* Rb3AlP2 (Ibam): r²SCAN+rVV10 Al–P nearest-neighbor distance 2.45 Å, smallest rubidium–rubidium separation d$_{min}$ 3.26 Å, Rb–P nearest-neighbor distance 3.31 Å
* LuNi4Sn (F-43m): r2SCAN meta-GGA lightness in the CIE L*a*b* color space 77, CIE a* -2, CIELAB b* -1, C* value in CIELAB color space 2
* PS$_{3}$F (Pc): r²SCAN+rVV10 stiffness coefficient c$_{46}$ -0.6 GPa
* C$_{10}$H$_{8}$N$_{2}$O$_{2}$S$_{2}$Sn (P-1): r²SCAN+rVV10 hull distance 358 meV atom⁻¹, cohesive energy 4.88 eV atom⁻¹, D$_{calc}$ 2.08 g/cm^3, SOC-corrected formation energy -0.056 eV atom⁻¹
* Mn(SO4)2 (R3): r²SCAN+U Pugh ratio (K/G) 1.63, v$_{l}$ 5.65 km/s, transverse sound velocity 3.28 km/s, mean acoustic wave velocity 3.64 km/s, Debye temp. 469 K, minimal lattice thermal conductivity (k$_{min}$) 1.3 W/m-K
* LaCu$_{2}$Au$_{10}$ (Fmmm): r2SCAN meta-GGA ratio of absorption cross-section to particle volume for a small sphere suspended in water at wavelengths of 400 to 700 nm 23 μm²/μm³, ratio of absorption cross-section to particle volume for a small sphere suspended in water at wavelengths of 700 to 1350 nm 3.6 μm²/μm³
* Sc$_{3}$Ag$_{2}$In$_{3}$ (P-62m): r2SCAN meta-GGA E$_{form}$ -0.41 eV atom⁻¹
* C$_{22}$H$_{28}$Br$_{2}$N$_{4}$O$_{2}$PdS$_{2}$ (P-1): r²SCAN+rVV10 shifted to the HSE06 gap photon energy at which the direct absorption coefficient reaches 1 μm⁻¹ 3.60 eV, calculated absorption onset energy minus bandgap 0.42 eV, photon energy at which the direct absorption coefficient reaches 10 μm⁻¹ 3.70 eV, direct contribution to the absorption coefficient at 589 nm 0.00 per μm, maximum theoretical PV efficiency for a 0.5-micrometer-thick absorber (direct absorption only) 1.1 %
* K$_{3}$TiCl$_{7}$ (Cm): r²SCAN+rVV10 E$_{form}$ -2.10 eV atom⁻¹
* Ag$_{6}$Au$_{5}$In (Immm): r2SCAN meta-GGA ⟨q$_{Bader}$⟩(Ag) 0.14 e, ⟨q$_{Bader}$⟩(Au) -0.31 e, ⟨q$_{Bader}$⟩(In) 0.67 e
* TiRhGa (P6$_{3}$/mmc): r2SCAN meta-GGA spectral width of the hyperbolic regime 0.00 eV, mean imaginary part of the interband dielectric function from 800 to 2500 nm 52
* CaMgHgF$_{6}$ (P4$_{2}$nm): r2SCAN meta-GGA volume 14.3 Å³/atom
* Pd$_{3}$PtAg$_{2}$ (P2$_{1}$/m): r2SCAN meta-GGA lightness in the CIE L*a*b* color space 84, CIE a* 0.00, CIELAB b* 5, C* value in CIELAB color space 5
* MnIrCuGa (F-43m): r2SCAN meta-GGA real dielectric function ε$_{1}$(633 nm) 0.32, optical dielectric constant (imaginary part, 633 nm) 20
* La4Rh3Au (Pmm2): r2SCAN meta-GGA La–Rh nearest-neighbor distance 2.76 Å, Rh–Au nearest-neighbor distance 2.94 Å
* K$_{2}$BaMnV$_{2}$O$_{8}$ (P-3m1): r²SCAN+U Weiss constant θ 8.8 K